At the HSE06 on r2SCAN+rVV10 geometries level, layered hexagonal (held flat) GaN with Y on 16.7% of the cation sites (clamped to the wurtzite phase's (0001) plane at -1% biaxial strain, one quasi-random Ga40Y8N48 cell) (remark: not checked against measurements) shows a valence band offset (this phase's VBM minus the wurtzite film's, aligned on the anions) of 0.28 eV and a bottom of the conduction band relative to that in the wurtzite film after aligning at the anion sites of -0.02 eV.
At the LAK on r2SCAN geometries level, a Zn atom (neighbours O at 2.02, 2.04, 2.04 and 2.13 Å; H at 1.67 Å; nearest metal Zn at 2.82 Å; 1.66 Å from the defect) at interstitial H (charge -1; as H on metal; nearest metals Zn at 1.7 Å, In at 1.9 Å, Zn at 2.3 Å, Zn at 2.9 Å and Ga at 3.1 Å) in In-Ga-Zn oxide (amorphous, 1:1:2 metal atomic ratio) (remark: such values missed their lab check; a learned potential made the glass; usually not the lowest form at this charge; includes a lasting rearrangement of the glass) shows a QCC C_Q for Zn-67 of 27.8 MHz and a quadrupolar asymmetry parameter η<sub>Q</sub> of 0.14.
According to RPBE//rev-vdW-DF2, Ru(cymene) adsorbed on Ru(0001) (cymene: p-cymene) (remark: the same calculation in rev-vdW-DF2 missed its lab check) has a formation energy E<sub>f</sub> with respect to solid ruthenium and gaseous CH<sub>4</sub> and H<sub>2</sub> of 10.37 eV.
According to RPBE//rev-vdW-DF2, SiBrCH3(ads) → SiCH3(ads) + Br(ads) on Si-terminated NbSi2(10-12) (remark: the saddle has no imaginary mode on a rigid slab; the surface itself rearranges) has an activation energy from the adsorbed reactant of 0.21 eV.